{"formula": "Ga3NPSb", "sg": "P3m1", "case": "+2.25% shear strain between [0001] and [11-20]", "xc": "r2SCAN", "average nearest-neighbor distance [Å]": 2.210, "distance from antimony to the closest atom in its first coordination shell [Å]": 2.526, "maximum first-shell Sb–neighbour separation r_max [Å]": 2.698}
{"formula": "trigonal ordered AlAs0.5Sb0.5", "sg": "P3m1", "case": "-3.6% equibiaxial strain in (10-10), other strain components zero", "xc": "PBEsol", "average nearest-neighbor distance [Å]": 2.458, "distance from antimony to the closest atom in its first coordination shell [Å]": 2.558, "maximum first-shell Sb–neighbour separation r_max [Å]": 2.593}